Computed values

Q: What does r2SCAN+rVV10 give for a free-standing (-111) film of 6 cation layers cut from monoclinic (P21/c) Hf0.5Zr0.5O2 (Hf and Zr in alternate planes, bare, doped with 1 Ta for Hf and 1 N for O per 44 Å² cell, dopants in the middle layers) (remark: not checked against measurements)?
A: The mean change on doping in the bond vectors of cation layer 1 (counted from the surface, mean of both faces) is 0.01 Å, the mean change on doping in the bond vectors of cation layer 2 (counted from the surface, mean of both faces) is 0.03 Å and the mean change on doping in the bond vectors of cation layer 3 (counted from the surface, mean of both faces) is 0.07 Å.

Task: estimate the r2SCAN+rVV10 result for a free-standing (001) slab of monoclinic (P21/c) Hf₀.₅Zr₀.₅O₂ with 6 cation layers (Hf and Zr in alternate planes, 2×1 cell, bare, doped with 1 La for Hf and 1 F for O per 53 Å² cell, dopants in the second cation layer at the face with the lower vacuum level before doping) (remark: not checked against measurements).
Answer: mean change on doping in the bond vectors of cation layer 1 (counted from the face with the higher vacuum level before doping) 0.02 Å, mean change on doping in the bond vectors of cation layer 2 (counted from the face with the higher vacuum level before doping) 0.03 Å, mean change on doping in the bond vectors of cation layer 3 (counted from the face with the higher vacuum level before doping) 0.07 Å, mean change on doping in the bond vectors of cation layer 4 (counted from the face with the higher vacuum level before doping) 0.14 Å, mean change on doping in the bond vectors of cation layer 5 (counted from the face with the higher vacuum level before doping) 0.34 Å and mean change on doping in the bond vectors of cation layer 6 (counted from the face with the higher vacuum level before doping) 0.64 Å